First-principles data

Compound & Case & Method & Largest atomic displacement in the host lattice [Å] & E$_{strain}$(host) [eV] \\
\hline
atomic Cl on the stepped Mo(321) surface & Cl at 1.8 at./nm², strongest binding site & rev-vdW-DF2 & 0.11 & 0.11 \\